{"formula": "aqueous cleavage of the Ge-H bond of GeH(GeH3)2-H (a cluster model of germanium) by acid hydrolysis with H3O⁺", "case": "direct mechanism with no adduct intermediate, 3 additional explicit waters, etchant concentration 1 mol/L", "xc": "r2SCAN-D4/SMD//B3LYP-D4", "remark": "this method missed its lab check; ωB97M-V's barriers for Ge and SiGe are far above those from measured etch rates", "Gibbs energy barrier at 25 °C (largest rise from the reactants or any minimum reached first) [kJ/mol]": 129.7, "log10 of the Eyring rate per bond in s⁻¹ (25 °C, 1 mol/L of etchant)": -9.9}
{"formula": "hydroxylated monoclinic HfO2(-111), with 2.3 terminal OH and 2.3 bridging OH per nm²", "case": "band of the bend of OH bonded to two Hf (the higher in wavenumber of 2 such; one mode per cell) at the reacting site before the step OH* + CF3COOH → O2CCF3* + H2O, 1.3 nm² cell", "xc": "rev-vdW-DF2", "remark": "not checked against measurements", "infrared intensity (per cell, field normal to the surface) [km/mol]": 0.2}
{"formula": "amorphous Ga-Zn mixed oxide with a molar Ga-to-Zn ratio of 1:2", "case": "O atom (bonded to 1 Ga and 2 Zn at 1.82 to 1.92 Å), pristine structure from quench run 1", "xc": "r2SCAN with semicore states", "remark": "such values missed their lab check; a learned potential made the glass", "quadrupole coupling C_Q of ¹⁷O [MHz]": 4.99}
{"formula": "amorphous In-Ga-Zn-O (In:Ga:Zn = 1:3:6)", "case": "Zn atom (bonded to 4 O at 1.96 to 2.03 Å), pristine structure from quench run 3", "xc": "HSE06 on r2SCAN geometries", "remark": "such values missed their lab check; a learned potential made the glass", "quadrupole coupling C_Q of ⁶⁷Zn [MHz]": 19.7}
{"formula": "LaF₃ (0001) surface", "case": "reaction La* + 3 F* + H2O(g) → La vacancy + LaF2(OH)(g) + HF(g) at a top La atom (originally bonded to 9 F), in-plane supercell area: 1.33 nm2", "xc": "HSE06-D3(BJ)//r2SCAN+rVV10", "remark": "r2SCAN+rVV10 missed its lab check on which materials etch", "overall reaction energy per atom removed [eV]": 6.55}
{"formula": "perovskite CaTiO₃:Hf (4 Hf_Ti per 8 f.u.)", "case": "one special quasirandom structure, stress-free, space group P1, pseudo-cubic axes ordered a ≤ b ≤ c", "xc": "PBEsol", "remark": "not checked against measurements; includes local shifts around the defects", "mean polar displacement of Ti along a [Å]": 0.063, "mean polar displacement of Ti along b [Å]": 0.045, "mean polar displacement of Ti along c [Å]": 0.062}
{"formula": "the reaction Al(CH3)2Br* → Al(CH3)2* + Br* on Mo(111)", "xc": "rev-vdW-DF2", "remark": "this method missed its lab check", "activation barrier from the adsorbed reactant [eV]": 0.19, "energy of the transition state relative to the gas-phase reactant [eV]": -3.18}
{"formula": "TiC", "sg": "Fm-3m", "case": "slip by 1/6[-1-12] on (111)", "xc": "r²SCAN", "remark": "not checked against measurements", "greatest restoring stress (relaxed only along the normal) [GPa]": 30.63, "fault energy after the whole slip (relaxed only along the normal) [mJ/m²]": 2936}